reaction AlI3* → AlI2* + I* on Al-terminated γ-TiAl(110) precovered with 17.5 F per nm², 1.37 nm² surface supercell; r2SCAN+rVV10//rev-vdW-DF2 (remark: the same calculation in rev-vdW-DF2 missed its lab check on clean surfaces' barriers; the surface itself rearranges; the layer rearranges into a higher form than its reference, and a lower one may exist; it may split as it lands; the layer has a lower arrangement that the search missed; the layer rearranges into a lower form than its reference; the search may have missed a lower arrangement of the layer; may include a further rebuilding of the surface; the path may rise further; only an estimate, as no saddle converged; the slab's lower magnetic state isn't used); Ea from the adsorbed reactant 0.28 eV
P21/c monoclinic phase of HfO2 with N dopants at 3.12% of anion sites and charge-neutralizing O vacancies at 1.56% of sites, lattice-matched to the (001) plane of the polar phase at -2% biaxial strain, in its own lowest-energy orientation, Hf32O61N2 supercell; r2SCAN+rVV10 (remark: not checked against measurements); orientationally averaged static dielectric constant, clamped cell 16.5; out-of-plane static permittivity at fixed strain, long axis along the film normal and twofold axis in plane 14.7; average high-frequency dielectric constant ε∞ 4.68; ε_min^S (static, smallest principal value) 14.2; intermediate principal value of the clamped static dielectric tensor 17.4; largest principal static dielectric constant at fixed strain 17.8
amorphous In-Ga-Zn oxide (In:Ga:Zn = 1:4:1), Ga atom (neighbours O at 1.84, 1.88, 1.93, 1.94 and 2.17 Å; nearest metal Zn at 2.90 Å; 2.62 Å from the defect) at interstitial H (charge +1; as a hydroxyl; nearest metals Zn at 2.5 Å, Ga at 2.5 Å, Ga at 2.6 Å, Zn at 2.6 Å and Ga at 2.7 Å); r²SCAN (remark: such values missed their lab check; a learned potential made the glass; the sign means little, as η is near 1); ⁷¹Ga quadrupolar coupling constant C_Q 14.3 MHz; quadrupole asymmetry parameter η 0.97
free-standing (101) slab of polar orthorhombic (Pca21) HfO2 with 8 cation layers, polar direction c, strained -1.5% along both in-plane directions, compensating ions added per 35 Å² cell: 1 OH⁻ on the positive side, 1 H⁺ on the negative side; one-shot HSE06 on r2SCAN+rVV10 orbitals and geometries (remark: not checked against measurements; the bare film is only metastable; sensitive to the arrangement of H); ionization energy shift with respect to the bare film (referenced to the bulk band edge, average of both faces) -0.49 eV
interstitial hydrogen close to the interface between Al2SiO5 and GaN(0001), 1.8 Å into the GaN from interface 1, the Ga face, (0001), of GaN against Al2SiO5, bonded to 1 N at charge +1, bonded to 1 Ga at charge -1, Fermi level at the VBM of GaN, against H2 molecules; r²SCAN (remark: one site in one model; its depth differs with its charge; not checked against measurements); E_f (q = -1) 3.51 eV
InF3(01-12), ligand transfer F* + TiCl4 → Cl* + TiFCl3, which hands Cl to a top In atom (originally bonded to 6 F; already with 2 Cl in place of as many F), 1.17 nm² cell; HSE06-D3(BJ)//r2SCAN+rVV10 (remark: not checked against measurements; the ligand ends on another atom); ΔEr from isolated reactants to desorbed products -0.26 eV
a-Ga-Zn-O (cation ratio Ga:Zn = 1:1), O atom (bonded to 2 Ga and 1 Zn at 1.85 to 1.96 Å), defect-free, melt-quenched sample 8; r2SCAN with semicore states (remark: such values missed their lab check; a learned potential made the glass); ¹⁷O QCC (C_Q) 5.13 MHz
initially adsorbate-free GaAs(110) slab with Cl added at an areal density of 1.5 nm⁻², recoil ejection of AsCl from the surface, entire AsCl fragment knocked perpendicularly away from the surface, initially held by 3 As–Ga bonds with its As atom 1.99 Å lower than the highest atom, lateral cell area 1.35 nm², 0 K; RPBE on r2SCAN geometries (remark: not checked against measurements); energy cost of removing a neutral AsCl group with both fragment and surface held rigid 3.61 eV